- orthorhombic Cu₅SnY₁₂ in Immm, #71: r2SCAN ⟨q_Bader⟩(Y) 1.08 e, ⟨q_Bader⟩(Cu) -2.09 e, ⟨q_Bader⟩(Sn) -2.48 e
- Na3Sr2UO6 in C2/m: r2SCAN+U ⟨q_Bader⟩(Na) 0.87 e, ⟨q_Bader⟩(Sr) 1.55 e, ⟨q_Bader⟩(U) 2.69 e, ⟨q_Bader⟩(O) -1.40 e
- triclinic GaInSr₄ in P1̄, #2: r2SCAN gallium 4p occupation number per atom 3.2, Ga 4p-band center vs. EF (occupied states) -1.14 eV
- C14H20CuN4O12Zn in P-1: r2SCAN+rVV10 bulk modulus K 24 GPa
- monoclinic Cl₈H₂TcTl in C2/m, #12: r2SCAN+rVV10 shortest H–Cl distance 1.33 Å, shortest Tc–Cl distance 2.34 Å, shortest Tl–Cl distance 2.76 Å
- orthorhombic Pd₂RhS₂ in Ibam, #72: r2SCAN palladium 4d occupation number per atom 9.2, Pd 4d-band center vs. EF (occupied states) -3.02 eV, rhodium 4d occupation number per atom 8.1, Rh 4d-band center vs. EF (occupied states) -3.66 eV, sulfur 3p occupation number per atom 4.3, S 3p-band center vs. EF (occupied states) -5.50 eV
- monoclinic Ac₂PaRb₂Se₆ in C2/m, #12: r2SCAN+rVV10 shifted to the HSE06 gap zero-frequency electronic refractive index 2.08, ion-clamped dielectric constant 4.33, n(589 nm) 2.18, long-wavelength refractive-index anisotropy 0.142, refractive-index anisotropy at 589 nm 0.188, direct absorption onset at α = 1 μm⁻¹ 2.41 eV
- triclinic C₂₁H₁₂F₃NO₃ in P1̄, #2: r2SCAN+rVV10 Bader volume averaged over C sites 9.5 Å3, Bader volume averaged over H sites 6.1 Å3, Bader volume averaged over O sites 16.2 Å3, Bader volume averaged over N sites 13.9 Å3, Bader volume averaged over F sites 15.6 Å3
- orthorhombic Ge₆MgMn₆ in Immm, #71: r2SCAN manganese 3d occupation number per atom 5.8, Mn 3d-band center vs. EF (occupied states) -2.69 eV, germanium 4s occupation number per atom 1.5, Ge 4s-band center vs. EF (occupied states) -9.07 eV, germanium 4p occupation number per atom 3.1, Ge 4p-band center vs. EF (occupied states) -3.68 eV
- cubic InMnV₆ in Pm3̄, #200: r2SCAN theoretical energy gap 0.00 eV
- trigonal LaNpO₆Y in P3̄1c, #163: r2SCAN+U magnetisation μ0M 0.082 T
- hexagonal Au₂GaY in P6₃/mmc, #194: r2SCAN yttrium 4d occupation number per atom 2.1, Y 4d-band center vs. EF (occupied states) -3.12 eV, gold 5d occupation number per atom 9.6, Au 5d-band center vs. EF (occupied states) -5.27 eV, gallium 4s occupation number per atom 1.3, Ga 4s-band center vs. EF (occupied states) -6.79 eV